Simulation summary

TaHfCN in P3m1 | SevenNet-l3i5 (machine-learned potential) | E_form: -1.13 eV atom⁻¹